Calculations on TiPSe (Immm) with DFT (r2SCAN) yield a 11 component of the elastic stiffness tensor in Voigt notation of 197 GPa, a 12 component of the elastic stiffness tensor in Voigt notation of 39.2 GPa, a 13 component of the elastic stiffness tensor in Voigt notation of 76.8 GPa, a 22 component of the elastic stiffness tensor in Voigt notation of 321 GPa, a 23 component of the elastic stiffness tensor in Voigt notation of 58.6 GPa and a 33 component of the elastic stiffness tensor in Voigt notation of 209 GPa.

Calculations on Yb2Ni3B6 (Cmmm, No. 65) with DFT (r2SCAN) yield a 44 component of the elastic stiffness tensor in Voigt notation of 141 GPa, a 55 component of the elastic stiffness tensor in Voigt notation of 166 GPa and a 66 component of the elastic stiffness tensor in Voigt notation of 137 GPa.

With r2SCAN+rVV10, we obtain for Sr3Rh (Cmcm, No. 63) a 44 component of the elastic stiffness tensor in Voigt notation of 8.9 GPa, a 55 component of the elastic stiffness tensor in Voigt notation of 14.3 GPa and a 66 component of the elastic stiffness tensor in Voigt notation of 14.2 GPa.

Calculations on RhPdAs (P4/nmm, No. 129) with DFT (r2SCAN) yield a 11 component of the elastic stiffness tensor in Voigt notation of 223 GPa, a 12 component of the elastic stiffness tensor in Voigt notation of 131 GPa, a 13 component of the elastic stiffness tensor in Voigt notation of 124 GPa, a 33 component of the elastic stiffness tensor in Voigt notation of 305 GPa, a 44 component of the elastic stiffness tensor in Voigt notation of 22.1 GPa and a 66 component of the elastic stiffness tensor in Voigt notation of 81.8 GPa.

Calculations on Sr6ZnIr2O12 (C2/m, No. 12) with DFT (r2SCAN) yield a 11 component of the elastic stiffness tensor in Voigt notation of 191 GPa, a 12 component of the elastic stiffness tensor in Voigt notation of 89.1 GPa, a 13 component of the elastic stiffness tensor in Voigt notation of 86.0 GPa, a 22 component of the elastic stiffness tensor in Voigt notation of 192 GPa, a 23 component of the elastic stiffness tensor in Voigt notation of 88.4 GPa and a 33 component of the elastic stiffness tensor in Voigt notation of 231 GPa.

With DFT (r2SCAN), we obtain for SrSe2O5 (P-1, No. 2) a 11 component of the elastic stiffness tensor in Voigt notation of 75.1 GPa, a 12 component of the elastic stiffness tensor in Voigt notation of 15.7 GPa, a 13 component of the elastic stiffness tensor in Voigt notation of 19.4 GPa, a 22 component of the elastic stiffness tensor in Voigt notation of 67.0 GPa, a 23 component of the elastic stiffness tensor in Voigt notation of 14.4 GPa and a 33 component of the elastic stiffness tensor in Voigt notation of 58.5 GPa.

With r2SCAN+rVV10, we obtain for SrAlAs (Pnma) a 44 component of the elastic stiffness tensor in Voigt notation of 31.7 GPa, a 55 component of the elastic stiffness tensor in Voigt notation of 36.2 GPa and a 66 component of the elastic stiffness tensor in Voigt notation of 41.6 GPa.

Calculations on Mg2B (R3m) with DFT (r2SCAN) yield a 11 component of the elastic stiffness tensor in Voigt notation of 189 GPa, a 12 component of the elastic stiffness tensor in Voigt notation of 35.7 GPa, a 13 component of the elastic stiffness tensor in Voigt notation of 18.2 GPa, a 33 component of the elastic stiffness tensor in Voigt notation of 114 GPa, a 44 component of the elastic stiffness tensor in Voigt notation of 19.7 GPa and a 14 component of the elastic stiffness tensor in Voigt notation of 3.8 GPa.

Calculations on La2CoGeO6 (P21/c) with r2SCAN+U yield a 46 component of the elastic stiffness tensor in Voigt notation of 2.8 GPa.

Calculations on BaMgIn3 (I-4m2) with DFT (r2SCAN) yield a 11 component of the elastic stiffness tensor in Voigt notation of 71.3 GPa, a 12 component of the elastic stiffness tensor in Voigt notation of 21.2 GPa, a 13 component of the elastic stiffness tensor in Voigt notation of 24.6 GPa, a 33 component of the elastic stiffness tensor in Voigt notation of 74.7 GPa, a 44 component of the elastic stiffness tensor in Voigt notation of 32.6 GPa and a 66 component of the elastic stiffness tensor in Voigt notation of 25.8 GPa.

Calculations on MnPt12In3 (P4/mmm, No. 123) with DFT (r2SCAN) yield a 11 component of the elastic stiffness tensor in Voigt notation of 285 GPa, a 12 component of the elastic stiffness tensor in Voigt notation of 192 GPa, a 13 component of the elastic stiffness tensor in Voigt notation of 187 GPa, a 33 component of the elastic stiffness tensor in Voigt notation of 282 GPa, a 44 component of the elastic stiffness tensor in Voigt notation of 81.8 GPa and a 66 component of the elastic stiffness tensor in Voigt notation of 86.7 GPa.

With r2SCAN+U, we obtain for fergusonite CeNbO4 a 44 component of the elastic stiffness tensor in Voigt notation of 49.1 GPa, a 55 component of the elastic stiffness tensor in Voigt notation of 53.5 GPa, a 66 component of the elastic stiffness tensor in Voigt notation of 37.1 GPa, a 15 component of the elastic stiffness tensor in Voigt notation of 39.6 GPa, a 25 component of the elastic stiffness tensor in Voigt notation of 7.5 GPa and a 35 component of the elastic stiffness tensor in Voigt notation of -18.2 GPa.

Calculations on Ca4Ag3Ge (R-3m, No. 166) with DFT (r2SCAN) yield a 11 component of the elastic stiffness tensor in Voigt notation of 80.7 GPa, a 12 component of the elastic stiffness tensor in Voigt notation of 28.5 GPa, a 13 component of the elastic stiffness tensor in Voigt notation of 23.3 GPa, a 33 component of the elastic stiffness tensor in Voigt notation of 79.2 GPa, a 44 component of the elastic stiffness tensor in Voigt notation of 21.8 GPa and a 14 component of the elastic stiffness tensor in Voigt notation of -4.8 GPa.

Calculations on CsMn2P2 (I4/mmm, No. 139) with DFT (r2SCAN) yield a 11 component of the elastic stiffness tensor in Voigt notation of 78.8 GPa, a 12 component of the elastic stiffness tensor in Voigt notation of 5.1 GPa, a 13 component of the elastic stiffness tensor in Voigt notation of 17.6 GPa, a 33 component of the elastic stiffness tensor in Voigt notation of 43.5 GPa, a 44 component of the elastic stiffness tensor in Voigt notation of 18.9 GPa and a 66 component of the elastic stiffness tensor in Voigt notation of 31.6 GPa.

With DFT (r2SCAN), we obtain for OsGe2 (C2/m, No. 12) a 44 component of the elastic stiffness tensor in Voigt notation of 123 GPa, a 55 component of the elastic stiffness tensor in Voigt notation of 130 GPa, a 66 component of the elastic stiffness tensor in Voigt notation of 112 GPa, a 15 component of the elastic stiffness tensor in Voigt notation of -0.4 GPa, a 25 component of the elastic stiffness tensor in Voigt notation of 15.7 GPa and a 35 component of the elastic stiffness tensor in Voigt notation of -4.3 GPa.

Calculations on Sc4FeZn (C2/c) with DFT (r2SCAN) (remark: elastically unstable) yield a 46 component of the elastic stiffness tensor in Voigt notation of -7.1 GPa.